Q: What does r²SCAN give for WNbZr2C4 (space group C2/m) (+2.4% [100] uniaxial strain, lateral dimensions fixed)?
A: The ⟨dNN⟩ is 2.256 angstrom, the shortest Zr nearest-neighbour distance is 2.328 angstrom and the maximum first-shell Zr–neighbour separation r_max is 2.355 angstrom.

Q: What does GGA-PBEsol give for Mg4Cd3S4Se3 (space group R3m) (+2.4% biaxial strain in (11-20), no Poisson relaxation)?
A: The ⟨dNN⟩ is 2.535 angstrom, the shortest Se nearest-neighbour distance is 2.582 angstrom and the maximum first-shell Se–neighbour separation r_max is 2.679 angstrom.

Task: estimate the GGA-PBE result for NiCoTiSi6 (space group P3m1) (+2% [11-20] uniaxial strain, lateral dimensions fixed).
Answer: ⟨dNN⟩ 2.340 angstrom, shortest Ti nearest-neighbour distance 2.618 angstrom and maximum first-shell Ti–neighbour separation r_max 2.855 angstrom

Q: What does GGA-PBEsol give for a 2D sheet of CdI2 (in-plane strain: +2%, biaxial)?
A: The ⟨dNN⟩ is 2.995 angstrom, the distance between the outermost atomic planes is 3.335 angstrom, the shortest Cd nearest-neighbour distance is 2.995 angstrom and the maximum first-shell Cd–neighbour separation r_max is 2.995 angstrom.